HfGeS (space group P4/nmm) by DFT (PBEsol) -> density of states within about 0.2 eV of the Fermi level 0.150 states/eV per atom, shear modulus (Hill average) 90.02 GPa, Young's modulus (Hill average) 222.2 GPa, elastic constant C11 244.4 GPa, elastic constant C12 90.63 GPa, elastic constant C13 77.17 GPa
AgCuIn$_{2}$ (space group Amm2) by WC -> density of states within about 0.2 eV of the Fermi level 0.299 states/eV per atom
ruthenium monosilicide (space group Immm) by HISS -> density of states within about 0.2 eV of the Fermi level 0.259 states/eV per atom, mean Fermi velocity 6.563 10⁵ m/s
Zn$_{3}$CoN (space group P4/mmm), +2% uniaxial strain along [001] by r2SCAN meta-GGA -> density of states within about 0.2 eV of the Fermi level 0.283 states/eV per atom, spin polarisation near the Fermi level -23.20 %, largest spin moment on one atom 0.946 μB, energy relative to the unstrained cell 4.026 meV/atom, uniaxial stress, positive in tension 5.024 GPa
HfZrRh$_{6}$ (space group P4/mmm), on the lattice of HfNbRh6 by HISS+SOC -> density of states within about 0.2 eV of the Fermi level 0.488 states/eV per atom
HfNbMo$_{2}$ (space group Pm) by vdW-DF-cx -> density of states within about 0.2 eV of the Fermi level 0.972 states/eV per atom, mean Fermi velocity 4.464 10⁵ m/s
Ca$_{2}$AuCu (space group Amm2) by DFT (PBEsol) -> density of states within about 0.2 eV of the Fermi level 0.537 states/eV per atom, mean Fermi velocity 5.154 10⁵ m/s, shear modulus (Hill average) 21.37 GPa, Young's modulus (Hill average) 55.72 GPa, Drude plasma energy (mean over directions) 4.648 eV, resistivity times mean free path, ρλ (mean over directions) 14.33 10⁻¹⁶ Ω m²
WRu (space group Pm$\bar{3}$m), on the lattice of TiRu by PBEsol+SOC -> density of states within about 0.2 eV of the Fermi level 1.720 states/eV per atom, largest orbital moment on one atom, in size 0.026 μB
V5Cu (space group Cmmm) by r2SCAN+SOC -> density of states within about 0.2 eV of the Fermi level 1.005 states/eV per atom
Hf$_{4}$O (space group Pm$\bar{3}$m) by HSE06 hybrid DFT -> density of states within about 0.2 eV of the Fermi level 0.473 states/eV per atom, shear modulus (Hill average) 93.59 GPa, Young's modulus (Hill average) 231.1 GPa, elastic constant C11 231.6 GPa, elastic constant C12 102.1 GPa, elastic constant C44 119.8 GPa
orthorhombic NiGe (space group Pnma), +3% uniaxial strain along [010] by DFT-LDA -> density of states within about 0.2 eV of the Fermi level 0.333 states/eV per atom
TiVInC (space group P-3m1) by r2SCAN+D3(BJ) -> density of states within about 0.2 eV of the Fermi level 0.532 states/eV per atom
SrPt$_{3}$Ga$_{4}$ (space group P4/mmm) by HSE06 hybrid DFT -> density of states within about 0.2 eV of the Fermi level 0.362 states/eV per atom, shear modulus (Hill average) 17.64 GPa, Young's modulus (Hill average) 49.94 GPa, elastic constant C11 127.6 GPa, elastic constant C12 64.00 GPa, elastic constant C13 101.1 GPa
VWP$_{2}$ (space group P$\bar{3}$m1) by r2SCAN meta-GGA -> density of states within about 0.2 eV of the Fermi level 0.431 states/eV per atom, mean Fermi velocity 4.182 10⁵ m/s, Drude plasma energy (mean over directions) 4.196 eV, Drude plasma energy (in the basal plane) 3.823 eV, Drude plasma energy (along c) 4.858 eV, resistivity times mean free path, ρλ (mean over directions) 13.24 10⁻¹⁶ Ω m²
Hg$_{3}$Sb$_{2}$I$_{2}$ (space group P$\bar{1}$) by r2SCAN+D4 -> density of states within about 0.2 eV of the Fermi level 0.063 states/eV per atom
PtNO2F6 (space group Cmmm), at 1 GPa by DFT-LDA -> density of states within about 0.2 eV of the Fermi level 0.701 states/eV per atom, spin polarisation near the Fermi level -61.90 %, largest spin moment on one atom 0.476 μB
Zn$_{4}$SSe$_{2}$Te (space group R3m) by optB88-vdW -> density of states within about 0.2 eV of the Fermi level 0.203 states/eV per atom
eta-Ti$_{3}$N$_{2}$ (space group R$\bar{3}$m) by DFT-LDA -> density of states within about 0.2 eV of the Fermi level 0.553 states/eV per atom
Zr$_{2}$Mo (space group P$\bar{3}$m1) by DFT (PBEsol) -> density of states within about 0.2 eV of the Fermi level 1.245 states/eV per atom, Drude plasma energy (mean over directions) 4.490 eV, Drude plasma energy (in the basal plane) 4.138 eV, Drude plasma energy (along c) 5.121 eV, resistivity times mean free path, ρλ (mean over directions) 9.815 10⁻¹⁶ Ω m², resistivity times mean free path, ρλ (in the basal plane) 10.94 10⁻¹⁶ Ω m²
BaAgSi$_{3}$ (space group I4mm) by r2SCAN meta-GGA -> density of states within about 0.2 eV of the Fermi level 0.214 states/eV per atom, Drude plasma energy (mean over directions) 4.998 eV, Drude plasma energy (in the basal plane) 5.906 eV, Drude plasma energy (along c) 2.274 eV, resistivity times mean free path, ρλ (mean over directions) 20.29 10⁻¹⁶ Ω m², resistivity times mean free path, ρλ (in the basal plane) 15.11 10⁻¹⁶ Ω m²
Ge2Sn5Si (space group Cmm2) by DFT-LDA -> density of states within about 0.2 eV of the Fermi level 0.124 states/eV per atom
Ba$_{2}$Zn$_{4}$Bi$_{3}$P (space group C222), +3% biaxial strain in the (001) plane, other dimensions held by r2SCAN+SOC (remark: doubtful) -> density of states within about 0.2 eV of the Fermi level 0.254 states/eV per atom, energy relative to the unstrained cell 14.97 meV/atom
Ag2HgGeS2Te2 (space group Fmm2) by BEEF-vdW -> density of states within about 0.2 eV of the Fermi level 0.083 states/eV per atom
Zr$_{2}$AuAg (space group Cmmm), on the lattice of Zr2AuZn by r2SCAN meta-GGA -> density of states within about 0.2 eV of the Fermi level 0.886 states/eV per atom, mean Fermi velocity 5.459 10⁵ m/s, Drude plasma energy (mean over directions) 6.673 eV, resistivity times mean free path, ρλ (mean over directions) 6.994 10⁻¹⁶ Ω m²